r²SCAN run on cubic Ir2TiMg3 in Fd-3m finished: field gradient Vzz (Mg) = -3.02 ×10²¹ V/m², field gradient's asymmetry (Mg) = 0.62, quadrupole coupling size (Mg) = 14.5 MHz, highest NQR line (Mg) = 4.09 MHz, field gradient Vzz (Ti) = -3.30 ×10²¹ V/m², field gradient's asymmetry (Ti) = 0.00